Computed values

- a 6-atom Nb cluster on hydroxylated α-Al2O3(0001), with 15.3 bridging OH per nm², lowest form found, unreacted with the surface: DFT-PBEsol (remark: the same calculation in r2SCAN+rVV10 missed its lab check; may include a change of the surface itself; rests on an intact structure that is metastable against reacting with the surface; the program warned about an electronic state) cohesive energy per atom of the adsorbed cluster, including its bonding to the surface, vs. free atoms (positive = bound) 5.13 eV
- Sn_4/1T-PtSe2 (monolayer), putative global minimum, unreacted with the surface: DFT-PBEsol (remark: the same calculation in r2SCAN+rVV10 missed its lab check; the program warned about an electronic state) cohesive energy per atom of the adsorbed cluster, including its bonding to the surface, vs. free atoms (positive = bound) 2.83 eV
- Mg_4/InP(110) (clean surface), putative global minimum, unreacted with the surface: HSE06+D3(BJ)//r2SCAN+rVV10 (remark: the same calculation in r2SCAN+rVV10 missed its lab check; a much lower form may have been missed; rests on an intact structure that is metastable against reacting with the surface; the flat form isn't level) cohesive energy per atom of the adsorbed cluster, including its bonding to the surface, vs. free atoms (positive = bound) 1.58 eV, binding energy relative to separate adsorbed clusters of 2 and 2 atoms (positive if bound) 0.20 eV
- a 4-atom Al cluster on α-cristobalite SiO2(101) with 2.4 OSiMe3 and 2.4 OH per nm², lowest form found, unreacted with the surface: HSE06+D3(BJ)//r2SCAN+rVV10 (remark: the same calculation in r2SCAN+rVV10 missed its lab check; may include a change of the surface itself; an atom lies within the surface; rests on an intact structure that is metastable against reacting with the surface) cohesive energy per atom of the adsorbed cluster, including its bonding to the surface, vs. free atoms (positive = bound) 1.85 eV, binding energy relative to separate adsorbed clusters of 2 and 2 atoms (positive if bound) 2.45 eV
- Pt_4 on β-Si3N4(10-10) (4.5 NH2 nm⁻² and 4.5 NH nm⁻²), putative global minimum, unreacted with the surface: DFT-PBEsol (remark: the same calculation in r2SCAN+rVV10 missed its lab check; rests on an intact structure that is metastable against reacting with the surface; the program warned about an electronic state) cohesive energy per atom of the adsorbed cluster, including its bonding to the surface, vs. free atoms (positive = bound) 4.45 eV